First-principles data

Ge3 S2 Se3 Sn3 Te1 [Amm2, No. 38] / DFT (PBE) (remark: doubtful: it includes the strain energy of another functional's geometry) / ΔHf: -0.3 eV per atom